r2SCAN+U predicts that CaCoO₂ [P6₃mc] has an E_form of -2.17 eV/atom. r2SCAN+rVV10 gives tellurium(II) oxide [P2₁] an E_form of -0.81 eV/atom. r2SCAN meta-GGA gives NaCoTaS₃ [P3m1] an E_form of -1.05 eV/atom. r2SCAN+rVV10 gives Ni₃PdSb₃ [R-3m] an E_form of -0.27 eV/atom. r2SCAN meta-GGA gives rock-salt lithium bromide an E_form of -1.74 eV/atom. As measured, it has a formation enthalpy of -83.7 kcal/mol (single crystal, 298 K). r2SCAN+rVV10 predicts that Nb₂OTe₂ [P2₁/m] has an E_form of -1.16 eV/atom. r2SCAN+U predicts that TiGeO₂ [P6₃/mmc] has an E_form of -2.19 eV/atom. r2SCAN meta-GGA gives CsRbKAuPb₃Sn [Pc] an E_form of -0.39 eV/atom. r2SCAN+rVV10 gives Ga3S7 [P21] an E_form of -0.57 eV/atom. r2SCAN meta-GGA predicts that In3WN5 [Pnma] has an E_form of -0.16 eV/atom. HSE06 hybrid DFT gives SnOF2 [Immm] an E_form of -2.10 eV/atom. r2SCAN+U gives FeZrO₄ [C2/c] an E_form of -2.50 eV/atom. r2SCAN meta-GGA predicts that CsCl-type ScAl has an E_form of -0.47 eV/atom. HSEsol predicts that Cs₂Au₂Sn [Fdd2] has an E_form of -0.34 eV/atom. r2SCAN+rVV10 gives YTaF₈ [P2₁/c] an E_form of -3.94 eV/atom. r2SCAN meta-GGA predicts that PdSnGe [P4/nmm] has an E_form of -0.21 eV/atom.